Computed values

bare (-111) surface of monoclinic HfO₂, ligand transfer O* + CF4 → O-CF3* + F*, which hands F to a top Hf atom (originally bonded to 6 O), in-plane supercell area: 1.31 nm2
functional: r²SCAN+rVV10
ZPE(TS) − ZPE(adsorbed state): -0.05 eV
change in zero-point energy from the separated reactants to the transition state: -0.03 eV
zero-point correction to the adsorption energy before reaction: 0.02 eV
zero-point energy correction to the reaction energy, from separated reactants to product: 0.03 eV

single gas-phase pair of neutral Sc and Cr atoms, energetically lowest electronic state obtained
functional: scalar-relativistic r²SCAN
excitation energy from the lowest to the next electron configuration found at 0.3 Å: 0.77 eV
excitation energy from the lowest to the next electron configuration found at 0.35 Å: 0.86 eV
excitation energy from the lowest to the next electron configuration found at 0.4 Å: 0.54 eV
excitation energy from the lowest to the next electron configuration found at 0.45 Å: 0.21 eV
excitation energy from the lowest to the next electron configuration found at 0.5 Å: 0.10 eV
excitation energy from the lowest to the next electron configuration found at 0.9 Å: 0.32 eV

magnesia, vacancy-mediated chlorine diffusion on the oxygen sublattice, path: the lowest for long-range travel, charge +1
functional: DD-r²SCAN
remark: a rival form or path lies close; not checked against measurements
ΔP_min, lowest principal value of the transition-state elastic dipole tensor less the orientational average of the ground-state one (P > 0 for expansion): 6.6 eV
intermediate principal value of the saddle-point elastic dipole tensor relative to the orientation-averaged ground state (positive = expansive): 9.7 eV
max. principal value of the migration dipole tensor, transition state minus orientational average of the ground state (> 0 for expansion): 19.7 eV

alpha-aluminium oxide, (V_O + V_O) complex, charge -2, atom: O with 3 Al at 1.79 to 1.85 Å, 2.5 Å from the defect
functional: PBEsol ΔSCF on r²SCAN geometries
remark: such values missed their lab check
O 1s BE shift vs. pristine crystal: -1.45 eV

amorphous SiO₂ surface with an OH density of 4.1 nm⁻², (cyclopentadienyl)indium adsorbed, 1.45 nm² periodic slab model
functional: r²SCAN+rVV10
remark: one patch of a glass that a learned potential made; the reference surface relaxed to a lower form; the slab has a lower form
difference in cell dipole moment, after minus before adsorption (positive if its positive end points outward): -0.02 e Å
zero-point energy correction to the adsorption energy: 0.02 eV
harmonic adsorption entropy at 250 °C and 1 bar: -152 J/(mol K)

bulk SiGe (F-43m) in which 1.56% of the silicon sites are occupied by gallium (impurity density 3.7×10²⁰ cm⁻³), ordered alloy supercell, periodic charge-neutral doping, pristine r2SCAN lattice constants
functional: r2SCAN meta-GGA
remark: not checked against measurements
mean linear strain ε_lin if the fixed-cell constraint were released: 0.033 %
relative change in lattice parameter per unit dopant concentration: 0.89 Å³
theoretical ΔEg from dopant-induced strain only: 0.002 eV

AlHF₂(ads) on NiAl(110) with Al/Ni termination
functional: detailed balance with unit sticking on rev-vdW-DF2
remark: this method missed its lab check on binding energies
desorption rate constant at 200 °C, log10(k/s⁻¹): -2.5
desorption rate constant at 300 °C, log10(k/s⁻¹): 0.9
desorption rate constant at 400 °C, log10(k/s⁻¹): 3.2

aluminium [Fm-3m], freestanding (111) thin film (t = 1.15 nm), thickness: 5 atomic layers, adsorbate: Cl (ordered, top side only), coverage: 7.3 atoms/nm²
functional: RPBE on rescaled r²SCAN geometries
remark: this method missed its lab check on elements' work functions
average work function of the top and bottom surfaces: 4.25 eV

single gas-phase pair of neutral Os and Pt atoms, lowest electronic state found, relative to the separated-atom limit
functional: scalar-relativistic ωB97M-V
remark: not checked against measurements; lacks spin-orbit coupling, which matters here
interaction energy at a separation of 1.1 Å: 189.1 eV
interaction energy at a separation of 1.2 Å: 115.3 eV
interaction energy at a separation of 1.3 Å: 69.82 eV
interaction energy at a separation of 1.4 Å: 41.80 eV
interaction energy at a separation of 1.5 Å: 24.56 eV
interaction energy at a separation of 1.6 Å: 13.99 eV

the reaction chain-C6* → CCCCC* + C* on Mo(321), chain-C6: a chain of bare carbon atoms
functional: optB88-vdW//rev-vdW-DF2
remark: not checked against measurements
energy change of the surface reaction, each species adsorbed on its own: -0.33 eV

a single P adatom on graphene
functional: DFT (PBEsol)
remark: the same calculation in r2SCAN+rVV10 missed its lab check on barriers; functionals disagree on its spin
lowest hopping diffusion barrier: 0.339 eV

NaCl-type MgO with 1 Be substituted for Mg per 16 formula units, biaxially strained (001) film, ε = +1%, Cm structure, pseudocubic axes apc ≤ bpc
functional: DFT (PBEsol)
remark: not checked against measurements; includes local shifts around the defects
mean polar off-centring of magnesium along the a axis: 0.020 Å
average polar displacement of Mg along b: 0.020 Å
mean polar off-centring of magnesium along the c axis: 0.016 Å
ionic polarisation using formal charges: 11.6 μC/cm2

single gas-phase pair of neutral S and Sr atoms, lowest-energy spin-unrestricted solution found
functional: scalar-relativistic r²SCAN
⟨S²⟩(R = 0.5 Å): 2.01
⟨S²⟩(R = 0.6 Å): 2.01
⟨S²⟩(R = 0.7 Å): 2.01
⟨S²⟩(R = 0.8 Å): 2.00
⟨S²⟩(R = 0.9 Å): 2.00
⟨S²⟩(R = 1 Å): 2.00

gaseous TiF3(OH)
functional: PBE0-D3(BJ)
molecular dipole moment: 2.38 D
E_HOMO: -10.58 eV
theoretical HOMO-LUMO separation: 8.07 eV
zero-point vibrational correction: 51.2 kJ/mol
standard-state entropy at 298 K: 345 J/(mol K)
calculated harmonic wavenumber of the strongest IR absorption band: 3944 cm⁻¹

amorphous InGaZnO4, O atom (of a hydroxyl; neighbours Zn at 1.94 Å (which has 4 O), Zn at 1.95 Å (4 O), In at 2.56 Å (4 O); H at 0.995 Å; 1.0 Å from the defect) at interstitial H (charge -1; as a hydroxyl; nearest metals Zn at 2.4 Å, Zn at 2.4 Å, Zn at 2.4 Å, Zn at 2.9 Å and Zn at 3.0 Å)
functional: LAK on r²SCAN geometries
remark: such values missed their lab check; a learned potential made the glass; metals trap two of the electrons, and in HSE06 such forms are almost never as stable as charge +1; includes a lasting rearrangement of the glass; the sign means little, as η is near 1
nuclear quadrupole coupling constant C_Q of ¹⁷O: -5.07 MHz
η (EFG): 0.96

substrate-free Hf₀.₅Zr₀.₅O₂ film with a thickness of 2 cation layers, cut parallel to the (001) plane of the polar Pca21 crystal, P ∥ c, alternating Hf/Zr planes, 1 × (OH⁻ on the P+ face, H⁺ on the P− face) adsorbed per 26 Å²
functional: r²SCAN+rVV10
remark: not checked against measurements; it may have no barrier to the lower form; sensitive to the arrangement of H; only metastable; the k-mesh can miss a band edge
electron affinity from the bulk CBM at the positive polar surface: 2.40 eV
Eea relative to the bulk conduction-band edge (negatively polarised face): 2.02 eV

a-HfO₂/a-SiO₂ interface with a nearby oxygen vacancy, 2.0 Å into the amorphous HfO2 from interface 1, total charge +1, reaction: H in the O vacancy → the vacancy + H on a nearby anion
functional: HISS + transition-state theory with a kT/h prefactor
remark: one path at one site in one model; the products have a lower arrangement; not checked against measurements
log10 of the backward rate constant in s⁻¹, including ZPE correction, at 125 °C: 8.3
log10 of the backward rate constant in s⁻¹, including ZPE correction, at 400 °C: 10.4

the reaction AlH2(iPr-amd)* → AlH(iPr-amd)* + H* on Co(0001), iPr-amd: N,N'-diisopropylacetamidinate
functional: rev-vdW-DF2
remark: this method puts whole depositions too far uphill
energy change of the surface reaction, each species adsorbed on its own: 0.07 eV

(001)-oriented rock-salt MgO/BeO superlattice, alternating slabs 5 and 1 cation planes thick, cell and ions relaxed without stress, sp. gr. P21, pseudocubic axes ordered a ≤ b
functional: DFT (PBEsol)
remark: the same calculation in PBEsol on the r2SCAN+rVV10 structure missed its lab check; functionals give different space groups
optical dielectric constant along the a axis: 3.18
high-frequency relative permittivity ε∞ in the b direction: 3.18
ε∞ along c: 3.24

the gas-phase dissociative electron attachment e⁻ + AlI2 → AlI + I⁻
functional: r²SCAN-D4//ωB97X-D3(BJ)
remark: not checked against measurements
thermochemical reaction threshold ΔE(0 K): -1.01 eV

lone Ir adatom on 3% biaxially compressed Ru(0001)
functional: r²SCAN+rVV10
nearest-neighbour distance to Ru at the saddle point for the most facile hop: 2.38 Å
Δz from the clean surface's topmost atom, at the saddle point of the hop with the lowest activation energy: 1.96 Å
Bader charge in the transition state (TS) of the easiest hop: -0.31 e
magnitude of the adatom's Hirshfeld spin moment at the transition state of the lowest-barrier hop: 0.83 μ_B

aluminium nitride
functional: HSE06 hybrid DFT
N self-force constant along the softest principal axis: 21.2 eV/Å²
intermediate principal value of the onsite force-constant tensor Φii of the nitrogen atom: 22.4 eV/Å²
N self-force constant along the stiffest principal axis: 22.4 eV/Å²

zirconium disilicide [Cmcm], 0.2 atomic percent excess zirconium
functional: PBEsol + transition-state theory with r²SCAN vibrations
remark: the same calculation in r2SCAN missed its lab check on diffusion in compounds; a lower path may exist
activation energy for net-transport (non-tracer) diffusion of whole formula units along the c axis at 300 °C: 2.04 eV
common logarithm of the c-axis net-transport diffusivity (not the tracer value) of whole formula units in cm²/s at 100 °C: -31.5
common logarithm of the c-axis net-transport diffusivity (not the tracer value) of whole formula units in cm²/s at 300 °C: -21.8
common logarithm of the c-axis net-transport diffusivity (not the tracer value) of whole formula units in cm²/s at 400 °C: -19.1

gaseous Ru(cod)(CO)2, name: dicarbonyl(1,5-cyclooctadiene)ruthenium
functional: ωB97X-D3(BJ)
smallest ruthenium–carbon internuclear separation (central atom to ligand): 1.872 Å
longest center-to-ligand Ru–C distance: 2.362 Å
carbon–ruthenium–carbon angle: 91 degrees
smallest C-Ru-cod angle: 122 degrees
largest C-Ru-cod angle: 135 degrees